Computed values

Formula; Space group; System; Functional; Remark; Result
monoclinic Fe3Au5CoNi; Pm, #6; -; TM; -; "DOS within ~0.2 eV of E_F 0.718 states/eV per atom; spin polarization ratio near the Fermi energy -64.71 %; maximum local spin moment 2.957 μ_B"
NbSi3C2Ge2; P-4m2; -; vdW-DF2; doubtful; DOS within ~0.2 eV of E_F 0.427 states/eV per atom
monoclinic VSn2S2Te2Se2; C2/m, #12; -; r2SCAN+D3(BJ); -; "DOS within ~0.2 eV of E_F 0.421 states/eV per atom; spin polarization ratio near the Fermi energy 17.61 %; maximum local spin moment 1.530 μ_B"
rhombohedral Mg4Pt2PdZn; R-3m, #166; -; r2SCAN+rVV10+SOC; -; DOS within ~0.2 eV of E_F 0.322 states/eV per atom
monoclinic CoPdNi2Si4; Pm, #6; +3% biaxial strain in the (001) plane, other dimensions held; DFT (r2SCAN); -; "DOS within ~0.2 eV of E_F 0.265 states/eV per atom; average in-plane normal stress (+ tensile, − compressive) 10.81 GPa"
monoclinic Co5Ni2; C2/m, #12; -; WC; -; "DOS within ~0.2 eV of E_F 0.988 states/eV per atom; spin polarization ratio near the Fermi energy -70.09 %; maximum local spin moment 1.630 μ_B"
cubic Ir7Sn; Fm-3m, #225; -; DFT (r2SCAN); -; "DOS within ~0.2 eV of E_F 0.743 states/eV per atom; shear modulus (VRH average) 177.2 GPa; aggregate Young's modulus Y (VRH) 450.9 GPa; C11 520.4 GPa; C12 235.1 GPa; C44 204.8 GPa"
monoclinic Fe3Pd2Ni; C2/m, #12; at 9 GPa; hybrid DFT (HSE06); -; "DOS within ~0.2 eV of E_F 0.435 states/eV per atom; spin polarization ratio near the Fermi energy -45.47 %; maximum local spin moment 3.316 μ_B"
tetragonal sulphur (S); I4/mmm, #139; at 1 GPa; rVV10; -; "DOS within ~0.2 eV of E_F 0.349 states/eV per atom; mean carrier speed at the Fermi energy 8.255 10⁵ m/s"
rhombohedral Cd6Ni; R-3, #148; -; PBEsol+SOC; -; DOS within ~0.2 eV of E_F 0.327 states/eV per atom
tetragonal CoNi2Pd2; I4/mmm, #139; -; optPBE-vdW; -; "DOS within ~0.2 eV of E_F 1.318 states/eV per atom; spin polarization ratio near the Fermi energy -64.23 %; maximum local spin moment 1.813 μ_B"
tetragonal TaPt4Al5; P4/mmm, #123; -; HSE12s; -; DOS within ~0.2 eV of E_F 0.316 states/eV per atom